At the r2SCAN meta-GGA level, Hf₄C₃O in No. 166 (on the lattice of Ti4C3O) shows a N(E) within ~0.2 eV of EF of 0.227 states/eV per atom.
According to MN15-L, the palladium copper silicide PdCu₂Si in No. 139 has a N(E) within ~0.2 eV of EF of 0.295 states/eV per atom and an average Fermi velocity of 8.347 10⁵ m/s.
According to rVV10, Ga2SeTe2 in R-3m has a N(E) within ~0.2 eV of EF of 0.412 states/eV per atom, an arithmetic mean of the Voigt and Reuss shear moduli of 9.95 GPa, an E_Hill of 27.64 GPa, a single-crystal elastic constant C11 of 70.59 GPa, a single-crystal elastic constant C12 of 38.90 GPa and a single-crystal elastic constant C13 of 28.70 GPa.
At the optB86b-vdW level, Pt₃TeSe₃S₂ in No. 8 shows a N(E) within ~0.2 eV of EF of 0.200 states/eV per atom.
At the DFT (PBEsol) level, the Zr-Pt compound Zr₈Pt in No. 139 shows a N(E) within ~0.2 eV of EF of 1.486 states/eV per atom.
At the r2SCAN+rVV10 level, the Ni-Cu compound NiCu₆ in No. 12 (-0.75% uniaxial strain along [010]) shows a N(E) within ~0.2 eV of EF of 0.409 states/eV per atom, a strain energy of 0.301 meV per atom and a tension-positive uniaxial stress of -1.281 GPa.
At the r2SCAN-L level, the Sc-Ag-Zn compound ScAgZn₆ in No. 123 shows a N(E) within ~0.2 eV of EF of 0.291 states/eV per atom.
According to AM05, CrB-type yttrium monosilicide in No. 63 has a N(E) within ~0.2 eV of EF of 0.543 states/eV per atom and an average Fermi velocity of 4.277 10⁵ m/s.